First-principles data

silver cobalt neptunium sulfide (Ag2Co2NpS6) (C2/m, #12) was studied in r²SCAN, where its conduction-band effective mass equals 1.60 mₑ. Within r²SCAN, SrZr6O2F22 (P63mc) is found to have a conduction-band effective mass of 42.00 mₑ.